Simulation summary

Rh on Al's site in Al in Fm-3m was studied in r2SCAN (remark: the same calculation in PBEsol missed its lab check), where its relaxation volume ΔV_rel equals -7.1 Å^3, its slope of the defect formation energy versus biaxial strain in the (111) plane (tensile positive) equals 48 meV/% and its slope of defect formation energy vs. axial tensile strain, uniaxial stress in the [100] direction equals 14 meV/%.
Within r2SCAN, an O atom (neighbours Zn at 1.92 Å (which has 4 O), Zn at 1.95 Å (4 O), In at 2.20 Å (5 O), In at 2.28 Å (5 O); 2.63 Å from the defect) at an O vacancy holding two H (charge +1; as two H on metals; the missing O was bonded to 1 In, 1 Ga and 2 Zn; nearest metals In at 1.8 Å, Zn at 2.2 Å, Zn at 2.2 Å, Ga at 2.3 Å and Zn at 3.5 Å) in amorphous In-Ga-Zn-O (In:Ga:Zn = 2:1:1) (remark: a learned potential made the glass; the structure isn't a minimum in HSE06; this form is never the stable one in HSE06) is found to have a l = 0 component of the spin population in the atom's PAW augmentation sphere of 0.002 electrons and an on-site p spin magnetisation within the PAW radius of 0.067 electrons.